Calculated properties

gaseous VF4, name: vanadium tetrafluoride by G0W0@ωB97X-D3(BJ)//ωB97X-D3(BJ) (remark: not checked against measurements; a structure keeps a stray imaginary mode) → electron binding energy of occupied level 1, numbered downward from the highest with degenerate levels taken together 11.2 eV, electron binding energy of occupied level 2, numbered downward from the highest with degenerate levels taken together 15.6 eV, electron binding energy of occupied level 3, numbered downward from the highest with degenerate levels taken together 16.3 eV, electron binding energy of occupied level 4, numbered downward from the highest with degenerate levels taken together 16.8 eV, electron binding energy of occupied level 5, numbered downward from the highest with degenerate levels taken together 17.2 eV, electron binding energy of occupied level 6, numbered downward from the highest with degenerate levels taken together 17.5 eV
tetragonal Ru2Al3 [I4/mmm], Os2Al3-type crystal, [010] shear loading on (001), cell otherwise free to relax by RPBE → shear stress based on instantaneous area at a shear strain γ of 1.4% 1.50 GPa, shear stress based on instantaneous area at a shear strain γ of 3.5% 3.73 GPa, shear stress based on instantaneous area at a shear strain γ of 7% 7.27 GPa, shear stress based on instantaneous area at a shear strain γ of 10.5% 10.4 GPa, shear stress based on instantaneous area at a shear strain γ of 14% 12.9 GPa, shear stress based on instantaneous area at a shear strain γ of 17.5% 13.9 GPa
a-GaZnO (Ga:Zn = 1:1), O atom (bonded to 2 Ga and 1 Zn; 2.85 Å from the defect) at an O vacancy holding two H (charge 0; as two H on metals; the missing O was bonded to 2 Ga and 1 Zn; nearest metals Ga at 1.8 Å, Zn at 2.0 Å, Zn at 3.0 Å, Zn at 3.1 Å and Ga at 3.2 Å) by HSE06 on r2SCAN geometries (remark: such values missed their lab check; a learned potential made the glass; includes a lasting rearrangement of the glass) → C_Q(¹⁷O) 4.69 MHz
monoclinic ZrO2 [P21/c], substitutional C on the O site (C_O), 4-fold Zr-coordinated O site, mean distance 2.21 Å, total magnetic moment 0 μB for q = 0 and 1 μB for q = -1, metastable configuration for q = 0 by r2SCAN (remark: one charge is never the lowest (negative U); a lower electronic state was found; one vibration describes it poorly; from an extrapolated curve; such values missed their lab check) → SHR in charge state -1, from the geometry of charge state 0 97
polar orthorhombic (Pca21) Hf0.5Zr0.5O2 with Be on 3.12% of the cation sites and compensating vacancies on 1.56% of the O sites, (001) film at 0% biaxial strain, one quasi-random Zr16Hf15BeO63 cell, lowest unconstrained path found for polarization reversal in 32 formula units by LDA (remark: not checked against measurements) → ΔEsw (switching barrier) 25.8 meV per formula unit
reaction W(CH3)6(g) + Si2H6(g) → W(SiH3)(CH3)5(g) + SiH3CH3(g) by transition-state theory with Eckart tunneling on PBE0-D3(BJ)//ωB97X-D3(BJ) (remark: not checked against measurements; part of the path wasn't followed, so the barrier may be higher) → log₁₀ of the rate coefficient in cm³ molecule⁻¹ s⁻¹ at 100 °C in the high-pressure limit -34.6, log₁₀ of the rate coefficient in cm³ molecule⁻¹ s⁻¹ at 200 °C in the high-pressure limit -30.9, log₁₀ of the rate coefficient in cm³ molecule⁻¹ s⁻¹ at 300 °C in the high-pressure limit -28.5, log₁₀ of the rate coefficient in cm³ molecule⁻¹ s⁻¹ at 400 °C in the high-pressure limit -26.8
H3PO4-driven Si-O bond-breaking step of Si(CH3)2-O within the low-k organosilicate model ring Si(CH3)2O(SiH2O)2, in water, explicit solvation by 3 extra waters, 1 molar etchant, direct channel, not via an adduct by ωB97M-V/SMD//B3LYP-D4 (remark: this method missed its lab check) → complexation free energy at 25 °C (reactant complex minus separated reactants) 29.6 kJ/mol, activation free energy with respect to the isolated reactants at 25 °C (Si–O scission with new Si–O bond formation and 3 H transfers) 98.5 kJ/mol, free energy of the product complex with respect to the isolated reactants at 25 °C 7.5 kJ/mol
hydroxylated α-Al2O3(0001), with 15.3 bridging OH per nm², reaction O-H* + Ti(C5Me5)(OMe)3 → O-Ti(C5Me5)(OMe)2* + MeOH (first ligand exchange), A_cell = 1.37 nm² by transition-state theory on HSE06-D3(BJ)//r2SCAN+rVV10 (remark: r2SCAN+rVV10 missed its lab check on barriers) → log10 of the rate constant (s⁻¹) for reaction from the adsorbed state at 100 °C -3.8, log10 of the rate constant (s⁻¹) for reaction from the adsorbed state at 200 °C -0.3, log10 of the rate constant (s⁻¹) for reaction from the adsorbed state at 300 °C 1.9, log10 of the rate constant (s⁻¹) for reaction from the adsorbed state at 400 °C 3.5
InAs (F-43m) with Hg on 6.25% of the In sites (1.1×10²¹ cm⁻³), periodic array of neutral dopants, at the undoped r2SCAN+rVV10 lattice, no spin-orbit coupling by r2SCAN (remark: not checked against measurements) → ΔEV on doping (host-core aligned) 0.161 eV, VBM spectral weight 94 %, Hg character at the top of the valence band 5.0 %, EC(doped) − EC(undoped) with the host cores aligned 0.056 eV, fraction of spectral weight preserved at the conduction band edge 100 %, atom-projected weight of Hg at the conduction band edge EC 2.7 %
short-circuited RuO2(100)/Hf0.5Zr0.5O2(001)/RuO2(100) capacitor with a polar Pca2_1 film and O-terminated electrodes, 8 cation planes thick, ordered alloy, rutile RuO2 strained to fit the film, abrupt single-domain model, polarization counted from cubic fluorite, with 1/2 O added for each outermost cation at its top interface, polarized away from the top interface, planes counted from the interface that the polarization points away from by r2SCAN+rVV10 (remark: not checked against measurements; the film became distorted at an interface) → average atoms-in-molecules (AIM) charge per cation in cation layer 1 2.65 e, average atoms-in-molecules (AIM) charge per cation in cation layer 2 2.68 e, average atoms-in-molecules (AIM) charge per cation in cation layer 3 2.67 e, average atoms-in-molecules (AIM) charge per cation in cation layer 4 2.67 e, average atoms-in-molecules (AIM) charge per cation in cation layer 5 2.67 e, average atoms-in-molecules (AIM) charge per cation in cation layer 6 2.67 e
α-cristobalite SiO2(101) with 4.9 single silanols per nm², band of the O-H stretch of weakly hydrogen-bonded OH bonded to Hf and Si (one mode per cell) at the reacting site after the step O-HfCl3* + H2Se → O-HfCl2(SeH)* + HCl (earlier: HfCl4 binds at O-H and loses Cl as HCl), 1.6 nm² cell by PBEsol (remark: such values missed their lab check in r2SCAN+rVV10; the product may have lower forms) → vibrational frequency in the harmonic approximation 3289 cm⁻¹
m-HfO2, N–Cu defect pair (N_O–Cu_i), charge +1, spin 1/2, on the O site with 3 Hf at a mean 2.08 Å, about C1 symmetry, nucleus: Hf with 6 O at 2.05 to 2.23 Å and 1 N at 2.14 Å, 2.9 Å from the atom with the most spin by r2SCAN on HSE06 geometries → site spin magnetisation (Voronoi-cell integration) -0.004 electrons
amorphous In-Ga-Zn-O (In:Ga:Zn = 2:1:3), In atom (bonded to 5 O; to 4 O without the defect; 3.38 Å from the defect) at an O vacancy holding two H (charge 0; as two H on metals; the missing O was bonded to 3 In and 1 Zn; nearest metals In at 2.0 Å, In at 2.1 Å, Zn at 2.5 Å, In at 2.6 Å and Zn at 3.2 Å) by LAK on r2SCAN geometries (remark: such values missed their lab check, which had only other elements; a learned potential made the glass) → ¹¹⁵In quadrupolar coupling constant C_Q -198 MHz
a-InZnO (In:Zn = 1:2), O atom (of a hydroxyl; neighbours Zn at 2.05 Å (which has 4 O), Zn at 2.12 Å (4 O), In at 2.25 Å (6 O); H at 0.971 Å; 0.97 Å from the defect) at interstitial H (charge +1; as a hydroxyl; nearest metals Zn at 2.4 Å, Zn at 2.5 Å, In at 2.7 Å, In at 2.7 Å and Zn at 3.0 Å) by HSE06 ΔSCF on r2SCAN geometries (remark: a learned potential made the glass; without the cell's charged background, about 0.2 eV higher per unit of positive charge) → O 1s binding energy relative to the average for oxygen in the defect-free film 2.09 eV
Al(CH3)2Cl on Al/Sc-terminated Al3Sc(111) at an initial Al adatom coverage of 16.4 × 10¹⁴ cm⁻², slab cell with a surface area of 1.16 nm² by RPBE//rev-vdW-DF2 (remark: the same calculation in rev-vdW-DF2 missed its lab check on clean surfaces; the surface itself rearranges; an adsorbed state may be short-lived; it binds differently on the clean surface) → ΔΔE_ads vs. clean surface (positive = weaker binding) -0.22 eV
gaseous Ge(NH2)(dmamp)⁻, doublet, rearranged, anion of: amido(1-dimethylamino-2-methyl-2-propoxo)germanium by ωB97X-D3(BJ) (remark: the ion is at best metastable) → shortest germanium–nitrogen distance 1.931 Å, germanium–oxygen distance 1.925 Å
H-covered 4H-SiC(11-20), reaction SiH2Cl2(g) + H* → SiH2Cl* + HCl(g) (exchange with a surface group; the molecule's Si atom gives one of its own H atoms to the leaving group, and takes the surface's) at a surface Si atom, 1.07 nm² cell by HSE06-D3(BJ)//r2SCAN+rVV10 with a CCSD(T) cluster correction (remark: not checked against measurements; a lower path may exist) → reaction barrier with respect to the adsorbed initial state 2.90 eV, E(TS) − E(separated reactants) 2.51 eV, Ea,rev (from adsorbed products) 1.97 eV, overall Ea (max. rise from any state to a later state, incl. desorption) 2.90 eV
monoclinic ordered Ga0.125Al0.875N [Cm], substitutional Pt on the Ga site (Pt_Ga), ordered alloy by HSE06 (remark: spin-orbit coupling matters here, and is left out; less sure for a partly filled d or f shell; the host's gap may be too narrow) → E(-/2-) - E_VBM 3.55 eV, E_CBM - E(-/2-) 1.68 eV, E(2-/3-) - E_VBM 4.23 eV, E_CBM - E(2-/3-) 0.99 eV
Zn-on-Al substitutional defect near the amorphous Al2O3/amorphous InGaZnO4 heterointerface, 0.0 Å from interface 1 in a-InGaZnO4, coordinated by 5 O by TASK (remark: one site in one model; a metastable level in HSE06; the glass itself may hold the carrier; involves a charge at which the stack's own anions bond to each other; the same calculation in HSE06 missed its lab check) → (+1/0) charge transition level above the a-InGaZnO4 VBM 0.37 eV
Li grain-boundary diffusion in fcc Rh along the Σ5 (310)[001] symmetric tilt boundary by PBEsol (remark: the same calculation in r2SCAN missed its lab check; may depend on the cell's width) → activation energy for diffusion along [001] (including any defect formation energy) 2.02 eV, activation energy for diffusion along [1-30] (including any defect formation energy) 1.60 eV, change in diffusion activation energy from bulk to boundary (direction of lowest activation energy) -2.18 eV, activation enthalpy of s·δ·Dgb relative to volume diffusion, lowest-energy direction -2.52 eV
SiH3SiH2 adsorbed on Co/Si-terminated CoSi(100) precovered with 3.2 Me-amd per nm², 1.56 nm² cell, Me-amd: N,N'-dimethylacetamidinate by rev-vdW-DF2 (remark: the layer has a lower arrangement that the search missed) → adsorbate net charge from Bader charge analysis -0.06 e, adsorbate-induced work function change 0.31 eV, ω_max of the adsorbate (harmonic) 2137 cm⁻¹
the gas-phase protolysis VOCl3 + (CH3)2NNH2 → VO(CH3N(CH3)NH)Cl2 + HCl by transition-state theory with Eckart tunneling on ωB97M-V//ωB97X-D3(BJ) (remark: this method missed its lab check on rates; overstated, as the saddle lies below the reactants) → log10 of the reaction efficiency k/k_coll at 100 °C in the high-pressure limit -5.2, log10 of the reaction efficiency k/k_coll at 200 °C in the high-pressure limit -5.5, log10 of the reaction efficiency k/k_coll at 300 °C in the high-pressure limit -5.7, log10 of the reaction efficiency k/k_coll at 400 °C in the high-pressure limit -5.8
Mg-Si co-doped h-BN-like AlN (16.7% Mg, 16.7% Si of cation sites), constrained to be planar, lattice-matched in plane to wurtzite (0001), biaxially strained by -3%, one SQS supercell (Al32Mg8Si8N48) by r2SCAN+rVV10 (remark: not checked against measurements) → film energy relative to the wurtzite-type film 646.0 meV per formula unit
O vacancy with added H and F near the interface of HfO2/SiO2 on Si(001), a-SiO2 region, 0.1 Å from interface 1 (top face of Si(001) facing SiO2) by HISS (remark: one site in one model; not checked against measurements) → passivation reaction energy (exothermic negative), exchanging atoms with H2 and F2 gas molecules, Fermi level at mid-gap of silicon -4.36 eV, passivation reaction energy (negative if exothermic) from HF (Fermi level at mid-gap of Si) -1.32 eV
zincblende ZnSe, substitutional As on the Se site (As_Se), global-minimum configuration found for each charge state by r2SCAN (remark: the spin is unsure; not checked against measurements) → relaxation volume (charge state +1, electron reservoir at the VBM) 18.0 Å^3, defect relaxation volume in charge state +1 at EF = E_CBM 28.5 Å^3, lowest (most negative or least positive) strain derivative of the formation energy among defect orientations, (001) biaxial tension, charge state +1, Fermi level at the valence band maximum -100 meV/%, maximum dE_f/dε over defect orientations for biaxial tensile strain in the (001) plane, q = +1, EF at the VBM 19 meV/%, strain derivative of the defect formation energy for uniaxial stress along [110] (tensile strain positive), charge state +1, EF at the VBM, minimum over defect orientations -52 meV/%, maximum strain derivative of the defect formation energy over orientations, uniaxial tension along [110], charge state +1, Fermi level at the VBM 44 meV/%
cubic Mo [Im-3m], substitutional Cu-Cl pair (both on Mo sites), supercell size: 108 sites by RPBE on rescaled r2SCAN geometries (remark: not checked against measurements; only an order of magnitude, with no vibrational entropy) → equilibrium log₁₀[c_pair/(c1 c2)] in dilute solution at 100 °C (c1 and c2 for unpaired atoms, all concentrations per host atom) 4.9, equilibrium log₁₀[c_pair/(c1 c2)] in dilute solution at 400 °C (c1 and c2 for unpaired atoms, all concentrations per host atom) 2.8
gas-phase dissociative electron attachment e⁻ + MgCpCl → MgCl⁻ + Cp by ωB97M-V//ωB97X-D3(BJ) (remark: not checked against measurements) → thermochemical threshold Eth(0 K) 2.01 eV
OH/H-terminated Si0.5Ge0.5(100), OH on dimer Si and H on dimer Ge, on alternate sides of the row, recoil ejection of Si(OH) from the surface, 8.413 eV outward normal kick, whole Si(OH) moiety, anchored by 2 Si-Si and 1 Si-Ge back-bonds, Si 2.18 Å below the highest atom, 1.22 nm² cell, 0 K, 1 trajectory by r2SCAN molecular dynamics → force on the Si(OH) group directed back towards the surface at 8.79 fs 3.45 eV/Å, force on the Si(OH) group directed back towards the surface at 19.29 fs 4.51 eV/Å, force on the Si(OH) group directed back towards the surface at 29.79 fs 2.86 eV/Å, force on the Si(OH) group directed back towards the surface at 44.79 fs 1.11 eV/Å, force on the Si(OH) group directed back towards the surface at 61.29 fs 1.08 eV/Å, force on the Si(OH) group directed back towards the surface at 80.79 fs 1.00 eV/Å
gas-phase protolysis Ir(CH2CHCHCH2)Cp + HCOOH → Ir(CH2CHCHCH2)(HCOO) + CpH by ωB97X-D3(BJ) → entropy of activation at 298 K with respect to the free reactants (singlet channel, 1 bar standard state) -166.9 J/(mol K), zero-point energy of the singlet transition state relative to the separated reactants -12.7 kJ/mol
cubic GaAs, substitutional Mo on the Ga site (Mo_Ga), net magnetization 2 μB (q = +1), 1 μB (q = 0) by HISS (remark: the spin is unsure) → mass-weighted atomic displacement between the relaxed +1 and 0 charge states 1.10 amu^½ Å, maximum displacement of any atom between the q = +1 and q = 0 geometries 0.03 Å
tetragonal Nb4N3 [I4/mmm], vacancy-mediated migration of Ge, substitutional on the Nb site, paired with V_Nb by RPBE on r2SCAN geometries (remark: not checked against measurements; activation energies built on it missed their lab check) → activation energy for migration within the (001) plane 3.26 eV, Em (3D), upper bound 3.80 eV, highest saddle-point energy for solute jumps, relative to the most stable solute–vacancy pair 2.26 eV
a free-standing (001) film of 6 cation layers cut from monoclinic (P21/c) Hf0.5Zr0.5O2, Hf and Zr in alternate planes, 2×1 cell, bare, doped with 1 Ge for Hf per 53 Å² cell, dopants in the second cation layer at the face with the lower vacuum level before doping by one-shot HSE06 on r2SCAN+rVV10 orbitals and geometries (remark: not checked against measurements; the k-mesh can miss a band edge) → ionization potential, face with the higher vacuum level before doping 8.51 eV, surface ionization energy, face with the lower undoped-film vacuum level 8.14 eV, electron affinity at the face with the higher vacuum level before doping 3.29 eV, EA at the face with the lower vacuum level prior to doping 2.93 eV, calculated band gap (counting any surface states) 5.21 eV